AuTa3 (space group P4/mmm, tetragonal), neutral Ta_Au, 32-atom simulation cell; DFT-r2SCAN; mean outward displacement of first-shell atoms from the defect site -0.024 Å; maximum displacement of a host atom from its unrelaxed position 0.106 Å
Ni7Nb6, film with its surfaces parallel to the (10-11) planes, roughly 8 Å in thickness, outermost Nb sites occupied by Ti; DFT-r2SCAN; DOS within ~0.2 eV of E_F 1.159 states/eV per atom
In3Ni (space group P4_2/mnm, tetragonal), (100) surface plane, t_film = 6.8 Å; GAM; WF 3.98 eV
BeLiAs (space group P6_3mc, hexagonal); DFT-r2SCAN; E_form -0.56 eV atom⁻¹